{"compound": "NbAl3 (niobium trialuminide)", "space_group": "I4/mmm, no. 139", "system": "D022 structure, in shear on (001) along [110], other stresses relaxed", "method": "RPBE", "true shear stress (at 1.4% shear strain) [GPa]": 1.41, "true shear stress (at 3.5% shear strain) [GPa]": 3.48, "true shear stress (at 7% shear strain) [GPa]": 6.82, "true shear stress (at 10.5% shear strain) [GPa]": 9.89, "true shear stress (at 14% shear strain) [GPa]": 12.5, "true shear stress (at 17.5% shear strain) [GPa]": 14.5}
{"compound": "InP (indium monophosphide)", "space_group": "F-43m, no. 216", "system": "ordered alloy with bismuth at a site fraction x = 1/8 on the phosphorus sublattice, neutral In8P7Bi cell of symmetry F-43m, in shear on (111) along [11-2], other stresses relaxed", "method": "DFT-PBEsol", "true shear stress (at 1.4% shear strain) [GPa]": 0.30, "true shear stress (at 3.5% shear strain) [GPa]": 0.74, "true shear stress (at 7% shear strain) [GPa]": 1.38, "true shear stress (at 10.5% shear strain) [GPa]": 1.92, "true shear stress (at 14% shear strain) [GPa]": 2.35, "true shear stress (at 17.5% shear strain) [GPa]": 2.67}